First-principles data

| formula | system | method | remark | result |
|---|---|---|---|---|
| bare ruthenium(0001) | reaction Ru(tmm)(CO)3 → Ru(tmm)(CO)2* + CO* (Ru(tmm)(CO)3 = tricarbonyl(trimethylenemethane)ruthenium) at a full inhibitor layer of butyl(dimethylamino)dimethylsilane (bound by SiMe2(nBu)(NMe2) → SiC8H20N* + ½ H2; 1.9 per nm²), surface cell area 1.57 nm² | r2SCAN+rVV10 | the inhibitors move aside, over an unknown barrier | QTAIM charge of the reacting C atom at the transition state 0.69 e |
| bare tungsten(110) | reaction HfCp(NMe2)3 → C11H22HfN3* + H* (by C-H scission; HfCp(NMe2)3 = (cyclopentadienyl)tris(dimethylamido)hafnium) at a full inhibitor layer of (dimethylamino)dimethyl(octyl)silane (bound by SiMe2(nOct)(NMe2) → SiC11H26N* + CH3*; 1.3 per nm²), less one molecule per cell,, surface cell area 1.48 nm² | r2SCAN+rVV10 | the inhibitors move aside, over an unknown barrier | QTAIM charge of the reacting C atom at the transition state -0.52 e; QTAIM charge of the reacting H atom at the transition state -0.10 e |